| Compound | Case | Method | Remark | Result |
|---|---|---|---|---|
| amorphous In-Ga-Zn-O (In:Ga:Zn = 5:1:3) | O atom (bonded to 3 In and 1 Ga; 3.03 Å from the defect) at interstitial H (charge +1; as a hydroxyl; nearest metals In at 2.6 Å, In at 2.6 Å, In at 2.7 Å, In at 2.7 Å and In at 2.8 Å) | r2SCAN | such values missed their lab check; a learned potential made the glass; the sign means little, as η is near 1 | oxygen-17 quadrupolar coupling C_Q -1.90 MHz; asymmetry parameter of the nuclear quadrupole interaction 0.93 |
| amorphous Ga2O3 | O atom (bonded to 3 Ga at 1.83 to 2.00 Å) (the higher in coupling of 2 such), quenched, defect-free, sample ID 7 | HSE06 on r2SCAN geometries | such values missed their lab check; a learned potential made the glass | oxygen-17 quadrupolar coupling C_Q 5.20 MHz |